First-principles data

With HSE06+D3, we obtain for ordered Na₂PbSbI₀.₅Br₀.₅ in R3m, no. 160 an average volume per atom of 29 Å³/atom.

With r²SCAN+rVV10, we obtain for NaLiV2Mo2O12 in P-1 an average volume per atom of 12 Å³/atom.